First-principles data

Mn_Si at the (101) twin boundary in C54 TiSi2 (one solute atom per 0.80 nm², substituted for Si lying 4.1 Å from the boundary plane, a and c taken as the shortest and longest axes) was studied in r²SCAN (remark: not checked against measurements), where its segregation energy from a substitutional site in bulk TiSi2 (negative if bound) equals -0.09 eV.
Within RPBE, the Ti→Cl substitution at the coincident-site-lattice interface of C54 TiSi2(001) and TiN(111) with N termination (solute coverage of one atom per 1.38 nm², surface unit cells matched 7:19, relative rotation 4.2°, -3.1% and -3.6% strain on TiN, a < b < c setting) (remark: not checked against measurements; an idealized interface, with no sites tried inside the TiN; the solute relaxes over 1 Å off that site) is found to have a segregation energy from a substitutional site in bulk TiSi2 (negative if bound) (most stable site) of -2.55 eV.